## reaction Rh(cod)(Cp)* → Rh(cyclo[CCHCHCHCH])(cod)* + H* on Rh(111) precovered with 3.8 NH per nm², 1.57 nm² cell, cod: 1,5-cyclooctadiene
RPBE//rev-vdW-DF2 results
remark: the reactant is unbound in this method, so this means little
activation barrier relative to the adsorbed reactant: 0.80 eV

## reaction MoO2(acac)2* → MoO(acac)2* + O* on Mo(321), acac: acetylacetonate
harmonic transition-state theory on optB88-vdW//rev-vdW-DF2 results
remark: the same calculation in rev-vdW-DF2 missed its lab check on barriers; the barrier may be far too high, as the path may not begin at the reactant's lowest pose
log10(k_f/s⁻¹) at 200 °C: -1.5
log10(k_f/s⁻¹) at 300 °C: 1.0
log10(k_f/s⁻¹) at 400 °C: 2.8
lg(k_rev/s⁻¹) at 300 °C, site-normalised, unit coverages: -12.5
log10 of the reactive sticking probability at 300 °C: 0.0

## α-cristobalite SiO₂(101) surface with 4.9 single silanols/nm², etch step (*O)2HfF2 + HF(g) + H2O(g) → (*O)HfF3 + *OH + H2O(g) (HF breaking the Hf-O back bond, with H2O as the proton's relay; once the site has reacted with 1 HF; Hf in place of the reacting Si atom; the site also has a dative bond to *OH), in-plane cell area of 1.63 nm²
r2SCAN+rVV10 results
remark: this method missed its lab check on barriers; a lower path may exist; the saddle may be that of another motion
activation barrier (from an intermediate): 0.56 eV
E(TS) − E(separated reactants): -1.19 eV
backward barrier from a reaction intermediate: 0.21 eV
maximum energy increase from any state to any later state along the reaction path, counting desorption: 1.10 eV

## amorphous InGaZnO₄ with a low mass density of 5.53 g cm⁻³, O atom (bonded to 2 In and 1 Ga at 1.88 to 2.09 Å), sample 6, generated by quenching, no defect introduced
HSE06 on r2SCAN geometries results
remark: such values missed their lab check; a learned potential made the glass
NQCC C_Q for ¹⁷O: 5.37 MHz

## amorphous In-Ga-Zn-O (In:Ga:Zn = 1:1:2), O atom (bonded to 1 In, 1 Ga and 1 Zn at 1.87 to 2.10 Å), sample 6, generated by quenching, no defect introduced
HSE06 on r2SCAN geometries results
remark: such values missed their lab check; a learned potential made the glass; the sign means little, as η is near 1
NQCC C_Q for ¹⁷O: -4.60 MHz

## amorphous indium gallium oxide with an atomic In:Ga ratio of 3:1, In atom (bonded to 5 O; to 6 O without the defect; 2.65 Å from the defect) at interstitial H (charge -1; as a hydroxyl; nearest metals In at 2.7 Å, In at 2.7 Å, In at 2.7 Å, Ga at 2.8 Å and In at 3.2 Å)
LAK on r2SCAN geometries results
remark: such values missed their lab check, which had only other elements; a learned potential made the glass; metals trap two of the electrons, and in HSE06 such forms are almost never as stable as charge +1; includes a lasting rearrangement of the glass
C_Q (e²qQ/h) of ¹¹⁵In: -117 MHz

## gas-phase HfF₄ + SiH₂Cl₂ silylation product complex before separation into Hf(SiHCl₂)F₃ and HF, spin multiplicity 1
PW6B95-D3(BJ)//ωB97X-D3(BJ) results
remark: not checked against measurements
H_rel (298 K, separated reactants as zero): 153.3 kJ mol⁻¹

## bixbyite In2O3 (space group Ia-3), Si on In's site, S6-symmetric In site, charge +1
r2SCAN meta-GGA results
distance between Si and its 6 nearest O neighbours: 1.86 Å
stretching force constant between silicon and each of its 6 nearest oxygen atoms: 1.1 eV/Å²